First-principles data

We ran HSE on the (010) surface of Pt3Si (C2/m) (3.9 Å film) (remark: doubtful: it includes the strain energy of another functional's geometry) and found that its surface energy is 1.8 J/m2.
We ran vdW-DF3-opt1 on a Pt2YGe(11-20) slab (P6_3/mmc, hexagonal) (10.8 Å film) (remark: doubtful: it includes the strain energy of another functional's geometry) and found that its surface energy is 1.5 J/m2.
We ran r²SCAN on an InAg2Se2S(010) slab (Cc, monoclinic) (12.5 Å film) and found that its surface energy is 0.4 J/m2.
When an AlMoTaTi(110) slab (P4mm, tetragonal) (9.2 Å film) is calculated with r2SCAN+SOC (remark: doubtful: it includes the strain energy of another functional's geometry), the surface energy is 2.3 J/m2.
When the (010) surface of LiLa2SbO6 (P21/c) (8.6 Å film) is calculated with r²SCAN, the surface energy is 1.2 J/m2.
When an AlRh2Nb(110) slab (P4/mmm, tetragonal) (4.1 Å film) is calculated with PET-OMat-S (machine-learned potential), the surface energy is 2.2 J/m2.
We ran PET-OMat-S (machine-learned potential) on an iron monoaluminide(001) slab (Imma, orthorhombic) (8.2 Å film) and found that its surface energy is 1.6 J/m2.
We ran PET-OMat-S (machine-learned potential) on the (11-20) surface of MgScS2 (R-3m) (3.6 Å film) and found that its surface energy is 0.8 J/m2.
When a Pt2Nb3Ti4(10-10) slab (P-3m1, trigonal) (7.7 Å film) is calculated with AM05 (remark: doubtful: it includes the strain energy of another functional's geometry), the surface energy is 2.7 J/m2.
We ran GGA-PBEsol on an AlZnMg3(100) slab (C2/m, monoclinic) (10.4 Å film) and found that its surface energy is 0.7 J/m2.
We ran HSE on a GaMnInF6(11-20) slab (P312, trigonal) (5.4 Å film) and found that its surface energy is 0.2 J/m2.
When a Sn2CuAu(11-20) slab (R-3, rhombohedral) (3.7 Å film) is calculated with r2SCAN+SOC (remark: doubtful: it includes the strain energy of another functional's geometry), the surface energy is 0.6 J/m2.
We ran GGA-PBEsol on a HgP2(100) slab (Pna2_1, orthorhombic) (14.7 Å film) and found that its surface energy is 0.4 J/m2.
We ran HSE on a NbTiHf2N4(11-20) slab (R3m, rhombohedral) (4.7 Å film) (remark: doubtful: it includes the strain energy of another functional's geometry) and found that its surface energy is 2.7 J/m2.
We ran r²SCAN on the (010) surface of Ag2CuAl4 (Imm2) (5.8 Å film) (remark: doubtful: the cell's symmetry or starting geometry may have kept it from a lower structure) and found that its surface energy is 1.1 J/m2.
We ran r²SCAN on a NbTi2B4(010) slab (Immm, orthorhombic) (8.1 Å film) and found that its surface energy is 3.9 J/m2.
We ran optB88-vdW on a RuLaGe3(100) slab (I4mm, tetragonal) (4.4 Å film) (remark: doubtful: it includes the strain energy of another functional's geometry) and found that its surface energy is 1.1 J/m2.
When a Ni3La2Ge(11-20) slab (P-6m2, hexagonal) (4.1 Å film) is calculated with HSE (remark: doubtful: it includes the strain energy of another functional's geometry), the surface energy is 1.2 J/m2.
We ran MACE-MPA-0 (machine-learned potential) on a RuV2(10-10) slab (P-3m1, trigonal) (10.9 Å film) and found that its surface energy is 2.8 J/m2.
We ran SevenNet-0 (machine-learned potential) on an In2PdPt2Zr3Mg(010) slab (Amm2, orthorhombic) (6.5 Å film) and found that its surface energy is 1.3 J/m2.
We ran r²SCAN on an Al3GaLa(100) slab (I4mm, tetragonal) (8.5 Å film) and found that its surface energy is 1.0 J/m2.
We ran GGA-PBEsol on an InCuAg4(11-20) slab (P3m1, trigonal) (7.3 Å film) and found that its surface energy is 0.9 J/m2.
When the (100) surface of Ta4Pt (I4/m) (3.5 Å film) is calculated with r2SCAN+D3(BJ)+SOC, the surface energy is 2.9 J/m2.
When an AgAuPdCa(100) slab (I-4m2, tetragonal) (6.3 Å film) is calculated with HISS (remark: doubtful: it includes the strain energy of another functional's geometry), the surface energy is 0.8 J/m2.